First-principles data

According to phonons alone in r²SCAN, at 300 K, cubic zirconium trialuminide has an electron mean free path λ at room temperature (r2SCAN) of 10.3 nm.
At the phonons alone in r²SCAN, at 300 K level, LiPd4H4 (I4/m, tetragonal) shows an electron mean free path λ at room temperature (r2SCAN) of 5.6 nm.
At the phonons alone in r²SCAN, at 300 K level, LaPtSi (I41md) shows an electron mean free path λ at room temperature (r2SCAN) of 2.2 nm.
At the phonons alone in r²SCAN, at 300 K level, MgBeSi (P-6m2, hexagonal) shows an electron mean free path λ at room temperature (r2SCAN) of 10.3 nm.